At the PET-OMat-S (machine-learned potential) level, a (100)-oriented BaMgAsH surface [P4/nmm] (11.0 Å thin film) shows a surface energy of 0.68 J/m². At the r²SCAN level, a (001)-oriented FePSe surface [P2₁/c] (7.9 Å thin film) shows a surface energy of 0.68 J/m². At the r²SCAN+SOC level, a (101)-oriented Hf₄CuP surface [P4/mcc] (4.0 Å thin film) (remark: doubtful: it includes the strain energy of another functional's geometry) shows a surface energy of 1.91 J/m². According to PET-OMat-S (machine-learned potential), a (100)-oriented CsLiCdTe₂ surface [I4̄m2] (11.5 Å thin film) has a surface energy of 0.31 J/m². According to r²SCAN+SOC, a (112̄0)-oriented Y₂TeS surface [P6₃/mmc] (10.0 Å thin film) (remark: doubtful: it includes the strain energy of another functional's geometry) has a surface energy of 1.00 J/m². At the MACE-MPA-0 (machine-learned potential) level, the (100) surface of CaZn3Ga [I4mm] (8.3 Å film) shows a surface energy of 0.83 J/m². At the r²SCAN level, the (10-10) surface of YSc2Pd4In [R-3m] (4.0 Å film) shows a surface energy of 1.34 J/m². At the HSE level, a (010)-oriented K₂AgAuS₂ surface [C2/m] (6.3 Å thin film) shows a surface energy of 0.16 J/m². At the HSEsol level, a (112̄0)-oriented RuCuZn₂ surface [R3̄m] (13.4 Å thin film) (remark: doubtful: it includes the strain energy of another functional's geometry) shows a surface energy of 1.79 J/m². According to GGA-PBEsol, a (110)-oriented Sc₂HfIn surface [P4/mmm] (6.9 Å thin film) has a surface energy of 1.37 J/m². At the HISS+SOC level, a (100)-oriented zircon-type BiVO₄ surface (3.7 Å thin film) (remark: doubtful: it includes the strain energy of another functional's geometry) shows a surface energy of 0.32 J/m². According to GGA-PBEsol, the (010) surface of Mg5CdS6 [C2/m] (16.6 Å film) has a surface energy of 0.99 J/m². At the GGA-PBEsol level, the (001) surface of Sr3Au2Ge2 [C2/m] (7.2 Å film) shows a surface energy of 0.84 J/m². According to MS-B86bl, a (010)-oriented CrAs₂ surface [Cmc2₁] (5.7 Å thin film) (remark: doubtful: it includes the strain energy of another functional's geometry) has a surface energy of 0.45 J/m². According to r²SCAN, a (010)-oriented ScNb₂B₄ surface [Immm] (5.0 Å thin film) has a surface energy of 3.84 J/m². At the vdW-DF-cx level, a (101)-oriented Ti₂Ni₂Al surface [P4/mbm] (9.6 Å thin film) (remark: doubtful: it includes the strain energy of another functional's geometry) shows a surface energy of 2.60 J/m². According to r²SCAN+SOC, a (112̄0)-oriented SrYAu₂Zn₂ surface [P3̄m1] (9.1 Å thin film) has a surface energy of 1.08 J/m². According to LDA, a (010)-oriented Mn₂Ag₂AlS₆ surface [C2/m] (5.1 Å thin film) (remark: doubtful: it includes the strain energy of another functional's geometry) has a surface energy of 0.78 J/m². According to r²SCAN, the (100) surface of CdZn4S3Se2 [I-4m2] (5.9 Å film) has a surface energy of 0.49 J/m². At the PET-MAD-S 1.6 (machine-learned potential) level, a (001)-oriented Sc₂S₃ surface [Fddd] (16.4 Å thin film) shows a surface energy of 0.62 J/m². At the EAM (force field) level, a (010)-oriented Pd₅Ag surface [Cmmm] (11.7 Å thin film) shows a surface energy of 1.72 J/m². According to r²SCAN, the (100) surface of BiF3 [Pnma] (13.0 Å film) has a surface energy of 0.55 J/m². According to HSE, a (010)-oriented TiSiO₄ surface [P2₁/c] (8.8 Å thin film) has a surface energy of 0.79 J/m². According to GGA-PBEsol, the (110) surface of V3Fe2 [P4/mmm] (4.1 Å film) has a surface energy of 2.75 J/m².